{"formula": "BiNiWO6", "sg": "C2/m", "xc": "PBE+U", "largest spin moment on one atom [μB]": 1.750}